La2GaAlO6 (C2/m) | r2SCAN+U | energy of formation: -3.4 eV/atom
Ga8Ti8O27S (P1) | HSE06 | energy of formation: -2.5 eV/atom
V2O3(SO4)2 (C2) | r2SCAN+rVV10 | energy of formation: -1.9 eV/atom
Ba3MgSi2O8 (P-3m1) | r2SCAN | energy of formation: -3.2 eV/atom
CuVO3 (C2/c) | r2SCAN+U | energy of formation: -1.8 eV/atom
HfTaB3 (Cmcm) | r2SCAN | energy of formation: -1.0 eV/atom
CsRbHf4Zr4N10 (P2/m) | r2SCAN | energy of formation: -1.7 eV/atom
BiRe2O6 (C2/c) | r2SCAN+rVV10 | energy of formation: -1.7 eV/atom